r2SCAN meta-GGA predicts that BiInNi2 [P4mm, #99] (under 12 GPa) has a volume of 16 Å³/atom.
DFT (PBE) gives Al6CuIr [P-6m2, #187] a density of states within about 0.2 eV of the Fermi level of 0.327 states/eV per atom.
rev-vdW-DF2 gives GaInSe2 [I4cm, #108] a formation energy of -0.5 eV/atom.
PET-OMAD-S (machine-learned potential) gives beta-diniobium nitride [P-31m, #162] (ε_biax = -2.4% in the (0001) plane) an energy relative to the unstrained cell of 16.17 meV/atom and a mean in-plane stress, positive in tension of -8.354 GPa.